DFT results

At the r2SCAN level, the Σ75 (7-51)[11-2] symmetric tilt grain boundary in fluorite CoSi2 (remark: a lower structure may exist) shows a shortest Co-Co distance of 2.59 Å, a shortest Co-Si distance of 2.19 Å and a shortest Si-Si distance of 2.38 Å.